{"compound": "Cu3Se3Sr", "space_group": "R-3, No. 148", "method": "DFT-r2SCAN", "L* (CIELAB colour)": 48, "CIE a*": 0.00, "CIELAB b*": -11, "C*": 11}
{"compound": "TiRu5Ga4", "space_group": "P4/mmm", "method": "DFT-r2SCAN", "mean ε2 over 800–2500 nm (interband only, no Drude term)": 17}
{"compound": "C7H13Br3OTe", "space_group": "P-1, No. 2", "method": "r²SCAN+rVV10", "nearest-neighbour H–O distance [angstrom]": 0.98, "nearest-neighbour C–H distance [angstrom]": 1.09, "smallest carbon–carbon separation d_min [angstrom]": 1.33, "nearest-neighbour C–Br distance [angstrom]": 1.90, "nearest-neighbour C–Te distance [angstrom]": 2.10, "nearest-neighbour H–Br distance [angstrom]": 2.36}
{"compound": "Co6Hf3Si2", "space_group": "Im-3m, No. 229", "method": "DFT-r2SCAN", "Hf 5d orbital occupancy per atom": 3.2, "hafnium 5d band centre (filled states only, Fermi level at zero) [eV]": -2.60, "Co 3d orbital occupancy per atom": 7.9, "cobalt 3d band centre (filled states only, Fermi level at zero) [eV]": -2.35, "Si 3p orbital occupancy per atom": 3.1, "silicon 3p band centre (filled states only, Fermi level at zero) [eV]": -4.29}